DFT results

formula  case  theory  remark  Fermi contact hyperfine parameter a of ¹¹⁵In [MHz]  ¹¹⁵In dipolar hyperfine coupling T (A∥ = A<sub>iso</sub> + 2T) [MHz]
cubic indium(III) oxide  Mg–N complex (MgIn–NO), charge +2, spin 1, on the In site with 6 O at a mean 2.19 Å, about C1 symmetry, nucleus: In with 5 O at 2.10 to 2.17 Å, 3.47 Å from the atom with the most spin  r2SCAN on HSE06 geometries  the isotropic part lacks core polarization  7.55  2.07